Simulation summary

Ca3In2Ge3O12 garnet; r2SCAN shifted to the HSE06 gap; static refractive index n(0) 1.82; high-frequency dielectric constant 3.31; refractive index at 589 nm 1.85; V-number 44; direct-transition absorption onset at α = 1 × 10⁴ cm⁻¹ 4.90 eV; calculated offset of the absorption onset above the band gap 0.29 eV
AgHg2AlTe4 in I-42m; r2SCAN+rVV10 shifted to the HSE06 gap; static refractive index n(0) 3.10; high-frequency dielectric constant 9.60; refractive index at 589 nm 3.70; optical birefringence (λ → ∞) 0.014; birefringence Δn at 589 nm 0.028; direct-transition absorption onset at α = 1 × 10⁴ cm⁻¹ 1.02 eV
gaudefroyite (Ca4Mn3O3(BO3)3(CO3)); r2SCAN+U shifted to the HSE06 gap; static refractive index n(0) 1.83; high-frequency dielectric constant 3.35; refractive index at 589 nm 1.87; optical birefringence (λ → ∞) 0.038; birefringence Δn at 589 nm 0.045; V-number 27; vs expt.: refractive index = 2.02 (gaudefroyite, at 589 nm, along c)
SrSnO3 in C2/m; r2SCAN shifted to the HSE06 gap; static refractive index n(0) 1.86; high-frequency dielectric constant 3.45; refractive index at 589 nm 1.89; optical birefringence (λ → ∞) 0.051; birefringence Δn at 589 nm 0.056; V-number 34